Calculated properties

orthorhombic ScAuGaAl (#47) was studied in DFT-r2SCAN, where its R(450 nm) equals 57 %, its R(550 nm) equals 57 %, its R(633 nm) equals 58 % and its R(650 nm) equals 59 %. orthorhombic V₃Mo₃Si₂ (#25) was studied in DFT-r2SCAN, where its R(450 nm) equals 59 %, its R(550 nm) equals 60 %, its R(633 nm) equals 62 % and its R(650 nm) equals 61 %. Within DFT-r2SCAN, Y6IrSe3S2 (C2/m) is found to have a R(450 nm) of 22 %, a R(550 nm) of 27 %, a R(633 nm) of 33 % and a R(650 nm) of 36 %. tetragonal Ta₄W₃ (#139) was studied in DFT-r2SCAN, where its R(450 nm) equals 50 %, its R(550 nm) equals 53 %, its R(633 nm) equals 55 % and its R(650 nm) equals 55 %. cubic MnRuIrAl (#216) was studied in DFT-r2SCAN, where its R(450 nm) equals 52 %, its R(550 nm) equals 53 %, its R(633 nm) equals 54 % and its R(650 nm) equals 54 %. hexagonal Sc₄AuGeC₂ (#187) was studied in DFT-r2SCAN, where its R(450 nm) equals 51 %, its R(550 nm) equals 56 %, its R(633 nm) equals 53 % and its R(650 nm) equals 52 %. Within DFT-r2SCAN, La2Rh4PtSn3 (P-4m2) is found to have a R(450 nm) of 47 %, a R(550 nm) of 51 %, a R(633 nm) of 55 % and a R(650 nm) of 56 %. Within DFT-r2SCAN, orthorhombic Fe₂Rh₃Al (#65) is found to have a R(450 nm) of 54 %, a R(550 nm) of 54 %, a R(633 nm) of 55 % and a R(650 nm) of 55 %. Within DFT-r2SCAN, Zr5Rh4Zn (P4/mmm) is found to have a R(450 nm) of 37 %, a R(550 nm) of 51 %, a R(633 nm) of 59 % and a R(650 nm) of 59 %. La4RuCu3 (P4/mmm) was studied in DFT-r2SCAN, where its R(450 nm) equals 48 %, its R(550 nm) equals 52 %, its R(633 nm) equals 53 % and its R(650 nm) equals 52 %. Within DFT-r2SCAN, orthorhombic ordered YSe₀.₇₅S₀.₂₅ (#65) is found to have a R(450 nm) of 30 %, a R(550 nm) of 57 %, a R(633 nm) of 67 % and a R(650 nm) of 68 %. tetragonal BaMgSb₂ (#139) was studied in r2SCAN+rVV10, where its R(450 nm) equals 33 %, its R(550 nm) equals 24 %, its R(633 nm) equals 18 % and its R(650 nm) equals 19 %.